Ga on Al's site next to interstitial H in wurtzite AlN [P63mc] (charge 0, spin 1/2, about Cs symmetry, nucleus: N with 3 Al at 1.88 to 1.92 Å, 1 Ga at 1.95 Å and 1 H at 2.12 Å, 2.12 Å from the atom with the most spin, mean of 2 alike) was studied in HSE06 hybrid DFT (remark: this charge is never the stable one), where its principal component of A(¹⁴N) with the smallest absolute value equals 8.18 MHz, its ¹⁴N HFC principal value A_ii (second largest in magnitude) equals 8.21 MHz, its largest-magnitude principal value of the ¹⁴N hyperfine tensor equals 18.5 MHz and its core contribution to A_iso(¹⁴N) equals -3.06 MHz. Within harmonic transition-state theory on optB88-vdW//rev-vdW-DF2, the Si2Cl6* → 2 SiCl3* step on the Si-terminated NbSi2(10-12) surface at a precoverage of 6.5 CH3 per nm² (supercell area of 1.53 nm²) (remark: the same calculation in rev-vdW-DF2 missed its lab check on clean surfaces' barriers; the surface itself rearranges; the layer rearranges into a higher form than its reference, and a lower one may exist; may include a further rebuilding of the surface; any barrier to entering the layer is left out; may be too fast, as any rise to the separated fragments isn't counted; further bonds break past the saddle) is found to have a common logarithm of the reaction probability per surface collision from the gas phase at 300 °C, layer blocking not included of -13.9.